A Zn atom (neighbours O at 1.94, 1.96, 1.96 and 1.96 Å; nearest metal Ga at 3.11 Å; 3.59 Å from the defect) at an O vacancy (charge +2; the missing O was bonded to 2 Ga and 1 Zn; nearest metals Ga at 2.0 Å, Ga at 2.1 Å, Zn at 2.1 Å, Ga at 2.2 Å and Ga at 3.2 Å) in a-Ga-Zn-O (cation ratio Ga:Zn = 1:1) was studied in HSE06 on r2SCAN geometries (remark: such values missed their lab check; a learned potential made the glass; includes a lasting rearrangement of the glass), where its quadrupole coupling C_Q of ⁶⁷Zn equals -9.7 MHz and its field-gradient asymmetry η equals 0.50.

A Zn atom (bonded to 4 O at 1.93 to 2.06 Å) in a-In-Zn-O (cation ratio In:Zn = 1:2) (pristine, quenched model 3) was studied in LAK on r2SCAN geometries (remark: such values missed their lab check; a learned potential made the glass), where its quadrupole coupling C_Q of ⁶⁷Zn equals -14.7 MHz.